Compound  Space group  Case  Functional  Relative change in the (0001) interplanar spacing [%]
MnCo$_{2}$Fe$_{3}$  P-3m1  ε$_{biax}$ = +1.5% in the (0001) plane  DFT-PBEsol  -0.906
Nb$_{2}$LiNaO$_{6}$  R3  ε$_{biax}$ = -0.8% in the (0001) plane  DFT-PBE  0.423
ordered Cd$_{0.5}$Hg$_{0.5}$Te  P3m1  ε$_{biax}$ = +0.5% in the (0001) plane  DFT-PBEsol  -0.384
AgCaAs  P-62m  ε$_{biax}$ = -1.6% in the (0001) plane  DFT-PBE  1.141
TaZn2  P63/mmc  +2% biaxial strain in the (0001) plane  DFT-PBE  -1.221
ZnHgSSe  R3m  ε$_{biax}$ = -1.5% in the (0001) plane  DFT-PBEsol  1.227
wurtzite AlN  -  ε$_{biax}$ = +1.2% in the (0001) plane  DFT-PBEsol  -0.748
ordered Ga$_{0.8}$In$_{0.2}$N  R-3m  ε$_{biax}$ = +1% in the (0001) plane  DFT-PBEsol  -0.383
Zr2AlC MAX phase  P63/mmc  -2% biaxial strain in the (0001) plane  DFT-r2SCAN  1.113
Ge2As2Te5  P-3m1  +1% biaxial strain in the (0001) plane  rev-vdW-DF2  -1.095
ordered Na$_{0.75}$Li$_{0.25}$S  P-3m1  ε$_{biax}$ = +2.4% in the (0001) plane  DFT-PBEsol  -0.736
β-GaS  P63/mmc  +1% biaxial strain in the (0001) plane  PBE+D3(BJ)  -0.547
AuYO$_{2}$  P6$_{3}$/mmc  ε$_{biax}$ = +1.5% in the (0001) plane  DFT-PBE  -0.978
WS$_{2}$  P6$_{3}$/mmc  ε$_{biax}$ = +0.8% in the (0001) plane  PBE+D3(BJ)  -0.258
V$_{5}$Ta$_{2}$TiC$_{4}$  P3m1  ε$_{biax}$ = -4.5% in the (0001) plane  DFT-PBEsol  2.482
hexagonal-diamond Ge  P6$_{3}$/mmc  ε$_{biax}$ = -1% in the (0001) plane  DFT-PBE  0.273
ordered Na$_{0.5}$Li$_{0.5}$S  P3m1  ε$_{biax}$ = +1% in the (0001) plane  DFT-PBEsol  -0.324
MgHgSe2  R3m  -0.8% biaxial strain in the (0001) plane  DFT-PBE  0.675
Sn$_{4}$VS$_{9}$Se  P3m1  ε$_{biax}$ = +2.4% in the (0001) plane  PBE+D3(BJ)  -2.594
Mo$_{2}$W$_{2}$SeTe$_{7}$  P3m1  ε$_{biax}$ = +1% in the (0001) plane  rev-vdW-DF2  -0.520
wurtzite SnC  P6$_{3}$mc  ε$_{biax}$ = +1.5% in the (0001) plane  DFT-PBE  -0.461
Ta$_{3}$Ti$_{3}$C$_{4}$Si$_{2}$  P3m1  ε$_{biax}$ = -0.8% in the (0001) plane  DFT-PBE  0.794
Mg2Zn2SSe3  P3m1  -0.5% biaxial strain in the (0001) plane  DFT-PBEsol  0.390
α-NiS  P6$_{3}$/mmc  ε$_{biax}$ = -1.2% in the (0001) plane  DFT-PBEsol  1.236